Computed values

| formula | space group | system | functional | result |
|---|---|---|---|---|
| α-cristobalite SiO2 | P41212 | Bi substituting for Si, 1 in 8 | DFT-PBEsol | a-axis lattice constant 5.073 Å; c-axis length 7.353 Å; mean dopant-site bond length (CN = 4) 2.098 Å |
| W₈PS₁₁Se₄ | P3m1, no. 156 | - | PBE+D3(BJ) | a-axis lattice constant 6.392 Å; c-axis length 12.11 Å |